Computed values

Er2Rh5Zn3 (R-3m) by r²SCAN => formation energy -0.69 eV atom⁻¹
CsPd2P2 (Pnma), no spin by r2SCAN+rVV10 => formation energy -0.58 eV atom⁻¹